PBEsol ΔSCF on HSE06 geometries gives a Si atom (bonded to 1 O at 1.64 Å and 3 Si at 2.32 to 2.35 Å; 3.0 Å from the defect's centre; 2.4 Å into the Si from the interface) at a regular Si-Si bond with added H (charge 0; spin moment 1 μB; 0.5 Å into the Si from the interface) in a stack of structural model 3 of SiO2 on (001)-oriented Si (remark: atoms' shifts narrowly missed their lab check; one small model of the interface; the mean of any spin-split line; the passivant doesn't stay bonded at the defect; the named bond stays whole, and another breaks; the frozen core made Si's shifts 12% too large in test molecules) a Si 2p XPS chemical shift from the mean binding energy inside the defect-free silicon of 0.48 eV.